Calculated properties

SiSSe, 2D form
functional: PBEsol
orientationally averaged effective hole mass (harmonic average): 0.399 m0

YCdO₂Br (P2₁/m, No. 11)
functional: r2SCAN
remark: doubtful
orientationally averaged effective hole mass (harmonic average): 3.175 m0

beta-GaS (P63/mmc), sheet, 2 layers
functional: PBE+D3(BJ)
remark: doubtful
orientationally averaged effective hole mass (harmonic average): 4.281 m0

Ba₄Si₃GeO₁₂ (P1, No. 1)
functional: r2SCAN
orientationally averaged effective hole mass (harmonic average): 3.769 m0

Zr₃Si₃N₈ (Pm, No. 6)
functional: PBEsol
remark: doubtful
orientationally averaged effective hole mass (harmonic average): 1.466 m0

Sb4SeTe5 (P2/m), sheet, 3 layers
functional: r2SCAN+D3(BJ)
orientationally averaged effective hole mass (harmonic average): 0.939 m0

Hf2S3Se (Cm)
functional: rVV10
orientationally averaged effective hole mass (harmonic average): 0.418 m0
Hill-averaged shear modulus GH: 24.59 GPa
Young's modulus (Voigt–Reuss–Hill average): 60.90 GPa
polycrystalline Poisson's ratio ν (Hill average): 0.238

Zr₂CaBaO₆ (Fm3̄m, No. 225)
functional: LDA
remark: doubtful
orientationally averaged effective hole mass (harmonic average): 1.319 m0

CdI2-type GeI2 (P-3m1), sheet, 2 layers
functional: rev-vdW-DF2
remark: doubtful
orientationally averaged effective hole mass (harmonic average): 1.333 m0

rhombohedral tungsten disulfide, 2D form, 4-layer
functional: PBE+D3(BJ)
orientationally averaged effective hole mass (harmonic average): 0.644 m0

SnHfZnMgO₆ (R3, No. 146)
functional: WC
orientationally averaged effective hole mass (harmonic average): 2.690 m0

Cd₄MgSe₃Te₂ (R3m, No. 160)
functional: PBEsol
remark: doubtful: the gap is so narrow that the bands may be inverted
orientationally averaged effective hole mass (harmonic average): 0.175 m0

AlSc₂GaO₆ (R3, No. 146)
functional: PBEsol
remark: doubtful
orientationally averaged effective hole mass (harmonic average): 1.038 m0

BiSnSbTe₄ (R3̄m, No. 166)
functional: LAK
orientationally averaged effective hole mass (harmonic average): 0.141 m0

NbTaNa₂O₆ (P4mm, No. 99)
functional: vdW-DF2
remark: doubtful
orientationally averaged effective hole mass (harmonic average): 1.673 m0

As₂Si₃O₉ (P6₃/m, No. 176), 2D form, thickness 1 layer
functional: LDA
orientationally averaged effective hole mass (harmonic average): 7.069 m0

Cd₄MgSe₅ (I4̄m2, No. 119)
functional: PBEsol
orientationally averaged effective hole mass (harmonic average): 0.217 m0
Hill-averaged shear modulus GH: 15.20 GPa
Young's modulus (Voigt–Reuss–Hill average): 41.50 GPa
elastic stiffness constant C11: 77.09 GPa
elastic stiffness constant C12: 32.40 GPa

Sn2GeSeTe2 (P3m1)
functional: GLLB-SC
orientationally averaged effective hole mass (harmonic average): 0.250 m0

In₂SeS (P3m1, No. 156), 2D form, 2-layer
functional: GLLB-SC
orientationally averaged effective hole mass (harmonic average): 3.341 m0

BiSbS₃ (P2₁/m, No. 11), 2D form, 2-layer
functional: LDA
remark: doubtful
orientationally averaged effective hole mass (harmonic average): 1.346 m0

PtSnSe₄ (C2/m, No. 12), 2D form, 2-layer
functional: r2SCAN+rVV10
orientationally averaged effective hole mass (harmonic average): 0.388 m0

CsPbBr2Cl (P4/mmm)
functional: PBEsol
orientationally averaged effective hole mass (harmonic average): 0.148 m0
Hill-averaged shear modulus GH: 9.13 GPa
Young's modulus (Voigt–Reuss–Hill average): 24.14 GPa
largest normal-mode wavenumber at the simulation cell's Brillouin-zone center: 125.0 cm⁻¹
polycrystalline Poisson's ratio ν (Hill average): 0.322
longitudinal sound speed in the polycrystalline material: 2.762 km/s

Hf3S3TeSe2 (P31m)
functional: GLLB-SC
orientationally averaged effective hole mass (harmonic average): 0.309 m0

Sn₅MgO₆ (Pm, No. 6)
functional: LDA
orientationally averaged effective hole mass (harmonic average): 0.993 m0

WSSe (Imm2, No. 44), 2D form, thickness 1 layer
functional: PBE+D3(BJ)
orientationally averaged effective hole mass (harmonic average): 0.442 m0

Pt₃Ni₃Zr₄Hf₂Ge₆ (P4̄m2, No. 115)
functional: PBEsol
orientationally averaged effective hole mass (harmonic average): 0.507 m0
mixing energy relative to Zr₂NiPtGe₂ and Hf₂NiPtGe₂ in the P4̄m2 structure: -0.111 meV per atom

SnHfCa₂O₆ (P2₁/c, No. 14)
functional: LDA
remark: doubtful
orientationally averaged effective hole mass (harmonic average): 1.753 m0

Na2SeO4 (Fddd)
functional: mBJ
remark: doubtful
orientationally averaged effective hole mass (harmonic average): 7.180 m0

SnSiO₄ (P2₁, No. 4)
functional: PBEsol
remark: doubtful
orientationally averaged effective hole mass (harmonic average): 4.682 m0

WBa₂TeO₈ (I4̄, No. 82)
functional: revPBE
remark: doubtful
orientationally averaged effective hole mass (harmonic average): 3.406 m0

SnTiSi₂O₈ (P3m1, No. 156)
functional: PBE
orientationally averaged effective hole mass (harmonic average): 1.721 m0

InS (indium monosulfide) (P6₃/mmc, No. 194), 2D form, 2-layer
functional: PBE+D3(BJ)
orientationally averaged effective hole mass (harmonic average): 3.364 m0